DFT results

At the HSE06 level, the complex formed by a silicon antisite on the nitrogen site and a carbon substitutional on nitrogen in β-silicon nitride (P63/m) (charge +1, spin 1/2, on the N site with 3 Si at a mean 1.73 Å and the N site with 3 Si at a mean 1.73 Å, about C1 symmetry, nucleus: Si with 3 N at 1.70 to 1.72 Å and 1 Si at 2.21 Å, 2.21 Å from the atom with the most spin) (remark: this charge is never the stable one; the isotropic part lacks core polarization) shows a ²⁹Si A-tensor principal component of least magnitude of -23.6 MHz, a ²⁹Si A-tensor principal component of second-largest magnitude of -23.9 MHz and a largest-magnitude principal value of the ²⁹Si hyperfine tensor of -39.8 MHz.
At the HSE06 level, the complex formed by a silicon antisite on the carbon site and an oxygen substitutional on carbon in 4H-silicon carbide (4H polytype, charge +1, spin 1/2, on the hexagonal site of C and the quasi-cubic site of C, about Cs symmetry, nucleus: Si with 4 C at 1.86 to 1.90 Å, 3.1 Å from the atom with the most spin, mean of 2 alike) (remark: this charge is never the stable one; the isotropic part lacks core polarization) shows a ²⁹Si A-tensor principal component of least magnitude of -14.5 MHz, a ²⁹Si A-tensor principal component of second-largest magnitude of -15.2 MHz and a largest-magnitude principal value of the ²⁹Si hyperfine tensor of -17.6 MHz.
At the HSE06 level, the complex formed by a sulfur substitutional on oxygen and a carbon substitutional on silicon in alpha-quartz silica (P3221) (charge -1, spin 1/2, about C1 symmetry, nucleus: Si with 4 O at 1.60 to 1.62 Å, 2.71 Å from the atom with the most spin) (remark: a lower, rearranged state exists; the isotropic part lacks core polarization) shows a ²⁹Si A-tensor principal component of least magnitude of -6.98 MHz, a ²⁹Si A-tensor principal component of second-largest magnitude of -7.06 MHz and a largest-magnitude principal value of the ²⁹Si hyperfine tensor of -12.7 MHz.
According to HSE06, the complex formed by interstitial vanadium and substitutional gold in silicon (charge -1, spin 3/2, about C3v symmetry, nucleus: Si with 4 Si at 2.36 to 2.43 Å and 1 V at 2.72 Å, 2.72 Å from the atom with the most spin, mean of 3 alike) (remark: sensitive to the k-mesh; the isotropic part lacks core polarization) has a ²⁹Si A-tensor principal component of least magnitude of 0.01 MHz, a ²⁹Si A-tensor principal component of second-largest magnitude of 7.49 MHz and a largest-magnitude principal value of the ²⁹Si hyperfine tensor of 8.07 MHz.